Computed values

* Mg2Pb5Se7 in P-1: DFT-r2SCAN theoretical largest energy gap near the Fermi level 0.895 eV, theoretical energy gap between occupied and unoccupied states 0.895 eV
* WZnO$_{4}$ in P2/c, Ga on the W site, 12.5% Ga doping: DFT-r2SCAN theoretical largest energy gap near the Fermi level 2.101 eV, theoretical energy gap between occupied and unoccupied states 0.000 eV
* anti-Ruddlesden–Popper Bi$_{2}$Ca$_{4}$O, Se on the O site, sublattice concentration 1/5: SOGGA theoretical largest energy gap near the Fermi level 0.770 eV, theoretical energy gap between occupied and unoccupied states 0.770 eV
* HP-Bi2O3 in P31c, Pd substituting for Bi (5-fold site), 12.5% Pd: r2SCAN+D3(BJ)-ATM theoretical largest energy gap near the Fermi level 0.810 eV, theoretical energy gap between occupied and unoccupied states 0.810 eV; vs observed: undoped Bi2O3 (cubic): band gap 2.9 eV (300 K, approximate)
* chalcopyrite CdGeP$_{2}$ in I-42d, Na on the Cd site, sublattice concentration 1/10: DFT-HSE06 theoretical largest energy gap near the Fermi level 1.665 eV, theoretical energy gap between occupied and unoccupied states 0.000 eV; vs observed: undoped CdGeP2 (I-42d): band gap 1.8 eV
* HgK$_{2}$SiTe$_{4}$ in I-42m, Bi on the Hg site, sublattice concentration 1/4: SCAN theoretical largest energy gap near the Fermi level 1.003 eV, theoretical energy gap between occupied and unoccupied states 0.000 eV
* Al$_{2}$GaIn$_{3}$P$_{6}$ in Pm, neutral P-site vacancy (site 2 of 6), periodic cell with 24 atoms: DFT-HSE06 (remark: doubtful: a missing or small moment may come from starting with too little spin, or none) theoretical largest energy gap near the Fermi level 0.993 eV, theoretical energy gap between occupied and unoccupied states 0.000 eV, total magnetization of the cell 0.000 Bohr magnetons, highest spin magnetic moment among all atomic sites 0.000 Bohr magnetons
* γ-MoNa$_{2}$O$_{4}$, neutral Mo-site vacancy, periodic cell with 28 atoms: RS-DDH theoretical largest energy gap near the Fermi level 6.629 eV, theoretical energy gap between occupied and unoccupied states 6.629 eV; vs observed: undoped MoNa2O4 (Fd-3m): optical gap 4.57 eV (absorption edge from [F(R)hv]^2 plot, UV-Vis diffuse reflectance)